Simulation summary

According to r2SCAN, CsInWO4BrCl (C2/m, monoclinic) (temperature: 300) has a lattice thermal conductivity along the most conductive direction at 300 K (BTE, r2SCAN) of 0.92 W/(m·K), a κ_L (avg., isotopically pure, 300 K, r2SCAN-BTE) of 0.72 W/(m·K), a four-phonon scattering rate of heat-carrying phonons normalized to their total rate at 300 K (Boltzmann equation, r2SCAN functional) of 27.7 %, a r2SCAN BTE mean free path Λ_50 at 50% thermal conductivity accumulation at 300 K of 2.5 nm, a r2SCAN-BTE κ_l ∥ a at 300 K of 0.91 W/(m·K) and a κ_L along b at 300 K (r2SCAN, phonon BTE) of 0.88 W/(m·K).

According to r2SCAN, B2AsP (Pna21) has a lattice thermal conductivity along the most conductive direction at 300 K (BTE, r2SCAN) of 223.84 W/(m·K).

According to r2SCAN+rVV10, CdAl2SiP4 (I-42m, tetragonal) (temperature: 300) has a lattice thermal conductivity along the most conductive direction at 300 K (BTE, r2SCAN) of 23.78 W/(m·K), a κ_L (avg., isotopically pure, 300 K, r2SCAN-BTE) of 23.61 W/(m·K), a four-phonon scattering rate of heat-carrying phonons normalized to their total rate at 300 K (Boltzmann equation, r2SCAN functional) of 7.7 %, a r2SCAN BTE mean free path Λ_50 at 50% thermal conductivity accumulation at 300 K of 384.2 nm, a r2SCAN-BTE κ_l ∥ a at 300 K of 23.78 W/(m·K) and a κ_L along b at 300 K (r2SCAN, phonon BTE) of 23.78 W/(m·K).

At the r2SCAN level, Zr4O5N2 (Cc, monoclinic) (temperature: 300) shows a lattice thermal conductivity along the most conductive direction at 300 K (BTE, r2SCAN) of 4.71 W/(m·K), a κ_L (avg., isotopically pure, 300 K, r2SCAN-BTE) of 4.12 W/(m·K), a four-phonon scattering rate of heat-carrying phonons normalized to their total rate at 300 K (Boltzmann equation, r2SCAN functional) of 12.9 %, a r2SCAN BTE mean free path Λ_50 at 50% thermal conductivity accumulation at 300 K of 57.8 nm, a r2SCAN-BTE κ_l ∥ a at 300 K of 4.44 W/(m·K) and a κ_L along b at 300 K (r2SCAN, phonon BTE) of 3.85 W/(m·K).

At the r2SCAN+rVV10 level, KGa3SnP4 (P3m1, trigonal) (temperature: 300) shows a lattice thermal conductivity along the most conductive direction at 300 K (BTE, r2SCAN) of 14.13 W/(m·K), a κ_L (avg., isotopically pure, 300 K, r2SCAN-BTE) of 11.14 W/(m·K), a four-phonon scattering rate of heat-carrying phonons normalized to their total rate at 300 K (Boltzmann equation, r2SCAN functional) of 12.7 %, a r2SCAN BTE mean free path Λ_50 at 50% thermal conductivity accumulation at 300 K of 48.0 nm, a r2SCAN-BTE κ_l ∥ a at 300 K of 14.13 W/(m·K) and a κ_L along b at 300 K (r2SCAN, phonon BTE) of 14.13 W/(m·K).

At the r2SCAN level, Mg2GeSiN4 (Pmn2_1, orthorhombic) shows a lattice thermal conductivity along the most conductive direction at 300 K (BTE, r2SCAN) of 74.98 W/(m·K).

According to r2SCAN+rVV10, disilicon tritelluride (C2/c, monoclinic) has a lattice thermal conductivity along the most conductive direction at 300 K (BTE, r2SCAN) of 6.01 W/(m·K).

At the r2SCAN level, orthorhombic zinc germanium nitride (Pna2_1, orthorhombic) (temperature: 300) shows a lattice thermal conductivity along the most conductive direction at 300 K (BTE, r2SCAN) of 66.72 W/(m·K), a κ_L (avg., isotopically pure, 300 K, r2SCAN-BTE) of 68.91 W/(m·K), a four-phonon scattering rate of heat-carrying phonons normalized to their total rate at 300 K (Boltzmann equation, r2SCAN functional) of 3.5 %, a r2SCAN BTE mean free path Λ_50 at 50% thermal conductivity accumulation at 300 K of 462.8 nm, a r2SCAN-BTE κ_l ∥ a at 300 K of 61.66 W/(m·K) and a κ_L along b at 300 K (r2SCAN, phonon BTE) of 63.24 W/(m·K).

At the r2SCAN+rVV10 level, Te2Se (C2, monoclinic) (temperature: 300) shows a lattice thermal conductivity along the most conductive direction at 300 K (BTE, r2SCAN) of 2.88 W/(m·K), a κ_L (avg., isotopically pure, 300 K, r2SCAN-BTE) of 1.83 W/(m·K), a four-phonon scattering rate of heat-carrying phonons normalized to their total rate at 300 K (Boltzmann equation, r2SCAN functional) of 7.0 %, a r2SCAN BTE mean free path Λ_50 at 50% thermal conductivity accumulation at 300 K of 20.6 nm, a r2SCAN-BTE κ_l ∥ a at 300 K of 1.54 W/(m·K) and a κ_L along b at 300 K (r2SCAN, phonon BTE) of 1.02 W/(m·K).

At the r2SCAN+rVV10 level, ordered Mg0.75Hg0.25Se (P-43m, cubic) shows a lattice thermal conductivity along the most conductive direction at 300 K (BTE, r2SCAN) of 3.09 W/(m·K).

At the r2SCAN+rVV10 level, Na2AuAs (Cmcm, orthorhombic) (temperature: 300) shows a lattice thermal conductivity along the most conductive direction at 300 K (BTE, r2SCAN) of 1.78 W/(m·K), a κ_L (avg., isotopically pure, 300 K, r2SCAN-BTE) of 1.43 W/(m·K), a four-phonon scattering rate of heat-carrying phonons normalized to their total rate at 300 K (Boltzmann equation, r2SCAN functional) of 13.9 %, a r2SCAN BTE mean free path Λ_50 at 50% thermal conductivity accumulation at 300 K of 12.8 nm, a r2SCAN-BTE κ_l ∥ a at 300 K of 1.22 W/(m·K) and a κ_L along b at 300 K (r2SCAN, phonon BTE) of 1.29 W/(m·K).

According to r2SCAN, ilmenite-type CuVO3 (R-3, rhombohedral) has a lattice thermal conductivity along the most conductive direction at 300 K (BTE, r2SCAN) of 4.63 W/(m·K).